{"compound": "AlN (wurtzite), Be content 8.33% and Hf content 8.33% of cation sites", "system": "stress-free, one quasi-random Al40Be4Hf4N48 cell", "method": "r2SCAN", "remark": "the same calculation in r2SCAN+rVV10 missed its lab check", "ε∞ (E ⊥ c)": 4.52, "ε∞ (E ∥ c)": 4.78}
{"compound": "GaN in the B4 (wurtzite) structure", "system": "(0001) film at -3% biaxial strain, lowest unconstrained path found for polarization reversal in 48 formula units", "method": "PBEsol", "remark": "not checked against measurements", "activation barrier for ferroelectric switching [meV per formula unit]": 139.1}